DFT results

| compound | space group | case | theory | remark | result | experimental value |
|---|---|---|---|---|---|---|
| ScAl2B3N6 | Cm | tin incorporated on the aluminum sublattice (Sn(Al)) (site 2 of 2), 1 in 6 | DFT (r2SCAN) | - | energy of substitution 6.40 eV | - |
| ordered In0.4Ga0.6As0.2Sb0.8 (11-20) | R3m | 6.6 Å film | hybrid DFT (HSE06) | - | ionization potential 5.02 eV | - |
| SrSnS2 | Pmn21 | (100) surface, 4.1 Å film | hybrid DFT (HSE06) | doubtful: it includes the strain energy of another functional's geometry | surface energy σ 0.38 J/m2 | - |
| La8RhGe5 | I-4 | neutral rhodium-on-lanthanum antisite defect (Rh(La)) (9-fold site), 28-atom cell, from the pure elements | DFT (r2SCAN) | - | defect formation energy 1.71 eV | - |
| Ti4Ru (11-20) | R-3m | 8.8 Å film | DFT-PBEsol | - | work function φ 4.36 eV | - |
| Ba6NO3F2 | C2/m | lanthanum incorporated on the barium sublattice (La(Ba)) (site 2 of 2), 1 in 18 | HSE12 | - | D(E) averaged from about 0.4 eV below to about 0.4 eV above E_F 0.201 states/eV per atom | - |
| RhPt2Ni2Al5 (1 1 0) | P4/mmm | 8.3 Å film | r²SCAN+rVV10 | - | D(E) averaged from about 0.2 eV below to about 0.2 eV above E_F 0.392 states/eV per atom | - |
| In2O3 | P63/mmc | - | hybrid DFT (HSE06) | - | unit cell dimension a 3.506 Å; c-axis lattice parameter 12.54 Å; ρ 6.907 g/cm3; average nearest-neighbor distance ⟨d_NN⟩ 2.123 Å; mean In–neighbor distance (5 nearest neighbors) 2.163 Å | In2O3 (bcc, Ia-3): density = 7.18 g/cm³ |